Calculated properties

O$_{9}$Sr$_{4}$Ta$_{2}$ in P6$_{3}$/m, W on the Ta site
functional: DD-RSH-CAM
transition level above valence band (-2/-3): 6.72 eV
transition level below conduction band (-2/-3): 0.89 eV

Fe$_{8}$Ti$_{3}$Y in R3m
functional: r2SCAN + SOC
orbital moments (spins along a, Y): -0.005 μB

body-centered cubic K
functional: LAK
bulk modulus: 4 GPa
measured: bulk modulus = 3.2 GPa (300 K)

TiN(001) deposited on C54-type TiSi$_{2}$(001)
functional: r2SCAN+rVV10
contact angle: 65 degrees

ThCr2B6 in Immm
functional: HSE06 + SOC
undoped conductivity over relaxation time (a, 300 K): 400 ×10¹⁸ per Ω m s
undoped conductivity over relaxation time (a, 600 K): 400 ×10¹⁸ per Ω m s
undoped conductivity over relaxation time (a, 900 K): 390 ×10¹⁸ per Ω m s
undoped conductivity over relaxation time (b, 300 K): 310 ×10¹⁸ per Ω m s
undoped conductivity over relaxation time (b, 600 K): 300 ×10¹⁸ per Ω m s
undoped conductivity over relaxation time (b, 900 K): 300 ×10¹⁸ per Ω m s

CrIr$_{3}$Ti$_{4}$ in P4/mmm
functional: r2SCAN + SOC
magnetic anisotropy constant: 0.082 MJ/m³
magnetic anisotropy energy: 0.060 meV per magnetic atom

BBa$_{2}$Ge$_{2}$Ir$_{2}$ in C2/m, Mössbauer signal from 193Ir nuclei
functional: r2SCAN
quadrupole splitting (Ir): 1.25 mm/s
field gradient Vzz (Ir): 8.08 ×10²¹ V/m²
field gradient's asymmetry (Ir): 0.14

Ba5SrPd in Immm
functional: r2SCAN
mean Bader basin volume (Ba): 54.4 Å³
mean Bader basin volume (Sr): 81.3 Å³
mean Bader basin volume (Pd): 46.7 Å³

Al$_{2}$O$_{7}$SiSr$_{2}$ in P2$_{1}$
functional: r2SCAN
remark: signs depend on the cell's orientation
Pockels coefficient (r63): -0.08 pm/V

B$_{4}$BaMo$_{3}$O$_{12}$ in C2
functional: r2SCAN+U
rms displacement at 298 K (Ba, a): 0.085 Å
rms displacement at 298 K (Ba, b): 0.081 Å
rms displacement at 298 K (Ba, c): 0.088 Å
rms displacement at 298 K (Mo, a): 0.063 Å
rms displacement at 298 K (Mo, b): 0.058 Å
rms displacement at 298 K (Mo, c): 0.060 Å

Br$_{2}$Ti in P$\bar{3}$m1
functional: revPBE+D3
calculated least direct gap: 0.21 eV

B$_{3}$Li$_{5}$Na$_{4}$O$_{9}$ in C2/c, at 300 kelvin
functional: r2SCAN
four phonon percent of heat carrying phonons scattering: 19

Al$_{3}$C$_{3}$Sc in P6$_{3}$/mmc, valence-band holes
functional: r2SCAN + SOC
remark: The undoped crystal's own electrons and holes change the coefficient by 10 μV/K or more up to 10¹⁹ per cm³ at 600 K and up to 10²⁰ at 900 K, and the second set's often at heavier doping and lower temperature too. Those values, of which some even have their sign reversed, hang on the gap, and on giving electrons and holes the same relaxation time. r2SCAN usually makes a gap too narrow. HSE06 gives these bands a gap of 0.74 eV
Seebeck coefficient at 600 K (doping 1e+18 per cm³): 19 μV/K
Seebeck coefficient at 600 K (doping 1e+21 per cm³): 59 μV/K

Ce$_{3}$MgRb$_{3}$Se$_{8}$ in R$\bar{3}$m
functional: HSE06
sizes of the largest moments within atomic spheres (Ce): 1.00 μB

Ca2IrPd3Sn4 in P-4m2
functional: r2SCAN
quadrupole coupling size (Ir): 71.5 MHz
highest NQR line (Ir): 35.8 MHz

amorphous Al1O0.33N0.78 on 3C-SiC
functional: r2SCAN
remark: a learned potential made the glass; this method failed its lab check
insulator density: 3.034 g/cm³
insulator's optical permittivity: 3.930

IrNiPu in Imma, Mössbauer signal from 193Ir nuclei
functional: r2SCAN
quadrupole splitting (Ir): -3.96 mm/s
field gradient Vzz (Ir): -25.2 ×10²¹ V/m²
field gradient's asymmetry (Ir): 0.33

As$_{2}$CaCoRh in I$\bar{4}$m2
functional: r2SCAN + SOC
magnetic anisotropy constant: 0.21 MJ/m³
magnetic anisotropy energy: 0.12 meV per magnetic atom

AuPt$_{2}$Sc$_{4}$ in R$\bar{3}$m
functional: r2SCAN
field gradient Vzz (Pt): 1.95 ×10²¹ V/m²
field gradient's asymmetry (Pt): 0.00
field gradient Vzz (Au): 0.10 ×10²¹ V/m²
field gradient's asymmetry (Au): 0.00
quadrupole coupling size (Au): 1.38 MHz
highest NQR line (Au): 0.689 MHz

Au$_{2}$InPd$_{6}$ in C2/m, Mössbauer signal from 197Au nuclei
functional: r2SCAN
quadrupole splitting (Au): -0.53 mm/s
field gradient Vzz (Au): -4.96 ×10²¹ V/m²
field gradient's asymmetry (Au): 0.03

AuCTi$_{2}$V in P4/mmm, Mössbauer signal from 197Au nuclei
functional: r2SCAN
quadrupole splitting (Au): 0.12 mm/s
field gradient Vzz (Au): 1.17 ×10²¹ V/m²
field gradient's asymmetry (Au): 0.11

IrPd$_{2}$Y$_{5}$ in Pbam
functional: r2SCAN
field gradient Vzz (Ir): -25.6 ×10²¹ V/m²
field gradient's asymmetry (Ir): 0.18
quadrupole coupling size (Ir): 505 MHz
highest NQR line (Ir): 254 MHz

BaS$_{3}$V in Cc
functional: r2SCAN
rms displacement at 298 K (S, a): 0.117 Å
rms displacement at 298 K (S, b): 0.119 Å
rms displacement at 298 K (S, c): 0.110 Å

Au$_{4}$CaCd$_{2}$ in I4/mmm
functional: r2SCAN
quadrupole coupling size (Au): 151 MHz
highest NQR line (Au): 78.4 MHz
field gradient Vzz (Cd): -0.81 ×10²¹ V/m²